Simulation summary

Within rev-vdW-DF2//r²SCAN+rVV10, the β-Si3N4(0001) surface bearing 6.0 OH and 6.0 NH per nm², with adsorbed HF (associative (non-dissociative) adsorption at 0.67 nm⁻²) (remark: not checked against measurements; the surface is metastable, as it has a lower form) is found to have an Ead (negative values indicate attraction to the surface) of -0.52 eV.
an isolated neutral Nb–Ir atom pair (energies in the center-of-mass system, collision at zero impact parameter, lowest state found) was studied in scalar-relativistic PBE0 (remark: not checked against measurements), where its minimum approach distance at an energy of 300 eV equals 0.948 Å, its minimum approach distance at an energy of 1000 eV equals 0.719 Å and its minimum approach distance at an energy of 3000 eV equals 0.527 Å.
RuO4 adsorbed on a full inhibitor layer of (dimethylamino)trimethylsilane (bound by SiMe3(NMe2) → SiC5H14N* + ½ H2; 1.9 per nm²) on pristine Ru(0001) (supercell area of 1.57 nm²) was studied in rev-vdW-DF2//r²SCAN+rVV10 (remark: not checked against measurements; the inhibitors move aside, over an unknown barrier), where its E_ads of the molecule (negative = bound) equals -2.09 eV.
Within scalar-relativistic r²SCAN, an isolated neutral Rh–Lu atom pair (lowest state identified, negative values mean the lutetium end is negative) is found to have a dipole moment with the atoms 0.8 Å apart of 3.37 D, a dipole moment with the atoms 0.9 Å apart of 2.05 D, a dipole moment with the atoms 1 Å apart of 2.44 D, a dipole moment with the atoms 1.1 Å apart of 2.20 D, a dipole moment with the atoms 1.2 Å apart of 1.72 D and a dipole moment with the atoms 1.3 Å apart of 1.36 D.
Within LDA on r²SCAN+rVV10 geometries, a free-standing (001) film of 6 cation layers cut from polar orthorhombic (Pca21) HfO2 (polar axis c, 1×2 cell, with 2 × (OH⁻ added on the positive face and H⁺ added on the negative face), doped with 1 Si for Hf per 52 Å² cell, dopants in the outermost cation layer at the polarization's positive face) (remark: not checked against measurements) is found to have a Si substitution energy referenced to α-cristobalite (taken up) and monoclinic HfO2 (given off) of -0.151 eV per Si.
Within r²SCAN ΔSCF on r²SCAN+rVV10 geometries, a Zr atom (bonded to 4 Cl and H) of intact adsorbed ZrCl4 on H-terminated Si0.5Ge0.5(100)-(2×1) (one H per dimer atom) (areal coverage of 0.82 per square nanometer) (remark: not checked against measurements; one random arrangement of the alloy; less sure, as electrons probably drifted into a level that the hole pulls down; less sure for a transition metal in a compound) is found to have a Zr 3d5/2 CLS relative to Zr coordinated to 4 Cl in an isolated ZrCl4 molecule of -2.01 eV and a Zr 3d5/2 core-level shift minus its initial-state part, relative to Zr bonded to 4 Cl in gas-phase ZrCl4 of -1.67 eV.
the dissociative (e,2e) reaction of gas-phase IrHCl3 leading to neutral IrCl3 and the H⁺ ion was studied in CCSD(T)//ωB97X-D3(BJ) (remark: not checked against measurements), where its minimum energy thermochemically required for the reaction at 0 K equals 16.25 eV.
An inhibitor layer of N,N-dimethylaniline (bound by PhNMe2 → C8H10N* + ½ H2) on pristine Cu(111) (supercell area of 1.48 nm²) was studied in rev-vdW-DF2//r²SCAN+rVV10 (remark: r2SCAN+rVV10 missed its lab check on layers' densities and losses; this layer may not form), where its incremental reaction energy per molecule from 0 to 0.7 molecules per nm² equals -0.14 eV and its incremental reaction energy per molecule from 0.7 to 1.3 molecules per nm² equals -0.05 eV.
an isolated pair of neutral Cd and Pt atoms (lowest electronic state found, head-on collision, by centre-of-mass energy) was studied in scalar-relativistic r²SCAN (remark: not checked against measurements; lacks spin-orbit coupling, which matters here), where its minimum approach distance at an energy of 1 eV equals 2.022 Å, its minimum approach distance at an energy of 3 eV equals 1.917 Å, its minimum approach distance at an energy of 10 eV equals 1.735 Å, its minimum approach distance at an energy of 30 eV equals 1.517 Å and its minimum approach distance at an energy of 100 eV equals 1.246 Å.
Within binary-encounter-Bethe (BEB) theory on Hartree-Fock orbitals with an ωB97M-V threshold, gaseous AlF2Cl (name: chlorodifluoroaluminium) (remark: not checked against measurements) is found to have an electron-impact total ionization cross section (TICS) at 15 eV of 0.295 Å², an electron-impact total ionization cross section (TICS) at 20 eV of 1.48 Å², an electron-impact total ionization cross section (TICS) at 30 eV of 3.75 Å², an electron-impact total ionization cross section (TICS) at 50 eV of 5.91 Å², an electron-impact total ionization cross section (TICS) at 70 eV of 6.61 Å² and an electron-impact total ionization cross section (TICS) at 100 eV of 6.74 Å².
Within ωB97M-V//PBE0-D3(BJ), gaseous In(NMe2) is found to have a ground-state spin multiplicity of 1.
Within r2SCAN, an excess nitrogen atom in a-Ta36Si14N50 (in one cell, at the most stable site, with nearby atoms Si 1.72, Ta 2.01, Ta 2.08, Ta 2.21 Å away, without zero-point energy) (remark: not checked against measurements; a learned potential made the glass) is found to have a ΔE_sol per atom from N2(g) at the lowest-energy site of -1.76 eV.